Calculations on Ca₂NbMoO₆ (P2₁/c) with r2SCAN+U yield a ΔEf of -3.02 eV per atom.
With DFT (r2SCAN), we obtain for Nd₃Ru₂Ge₂ (Pbcm) a ΔEf of -0.67 eV per atom.
With DFT (r2SCAN), we obtain for Sc2PdSi3 (Cm) a ΔEf of -0.75 eV per atom.
With DFT (r2SCAN), we obtain for GeO2 (Pna21) a ΔEf of -1.75 eV per atom. As measured, GeO2 (phase not stated) has a formation enthalpy of -580 kJ/mol, or -2.004 eV/atom (298 K).